Computed values

* orthorhombic La5Os2Si2Sb2O3Br in Amm2: r²SCAN+rVV10 elongation of the equilibrium shape 1.05, flatness of the equilibrium shape 4.73, share of the equilibrium shape on its main form of face 72 %, mean surface energy of the equilibrium shape 0.60 J/m², formation energy of a 5 nm particle -1.929 eV per atom, sphericity of the equilibrium shape 0.62